| crystal | symmetry | case | theory | remark | result |
|---|---|---|---|---|---|
| Pt₄Pd₅Zn₄ | - | (110) film, film thickness ~14 Å, plane indexed on the ordered lattice, Ni replacing the outermost Pt atoms | r2SCAN meta-GGA | doubtful | work function 4.49 eV |
| monoclinic Nb₂MoSe₆ | C2/m | sheet, number of layers: 2 | rev-vdW-DF2 | - | work function 5.34 eV |
| hexagonal BaGaGe | P6₃/mmc | La at the Ba position (site 2 of 2), 1 of 12 replaced | SOGGA11 | doubtful: it includes the strain energy of another functional's geometry | substitution energy -0.43 eV |
| tau4-FeAl₃Si₂ | Pbcn | Sb at the Si position, 1 of 8 replaced | BLYP | - | density of states within about 0.4 eV of the Fermi level 0.241 states/eV per atom |